Simulation summary

Formula; Case; Theory; Remark; Areal density of contacts from the film's H to the electrode's W [per nm²]; Shortest length of contacts from the film's H to the electrode's W [Å]; Mean length of contacts from the film's H to the electrode's W [Å]; Areal density of contacts from the film's O to the electrode's W [per nm²]; Shortest length of contacts from the film's O to the electrode's W [Å]; Mean length of contacts from the film's O to the electrode's W [Å]
MFM capacitor at V = 0 (film: Pca21 Hf0.5Zr0.5O2 (001), both electrodes: W (110)); 8 cation planes thick, ordered alloy, bcc W strained to fit the film, abrupt single-domain model, polarization counted from cubic fluorite, with 1/2 O added and 1/2 H added for each outermost cation at its top interface, polarized away from the top interface, at the interface that the polarization points away from; r2SCAN+rVV10; not checked against measurements; 8.8; 1.81; 1.93; 24.0; 1.98; 2.14